DFT results

With HSE06 on r2SCAN geometries, we obtain for an O atom (bonded to 1 In and 2 Ga; 2.71 Å from the defect) at an O vacancy (charge 0; the missing O was bonded to 1 In, 1 Ga and 1 Zn; nearest metals Zn at 1.6 Å, Ga at 1.8 Å, In at 2.5 Å, Zn at 2.6 Å and In at 3.1 Å) in amorphous InGaZnO4 of low density (5.24 g/cm³) (remark: such values missed their lab check; a learned potential made the glass) an oxygen-17 quadrupolar coupling C_Q of 5.82 MHz.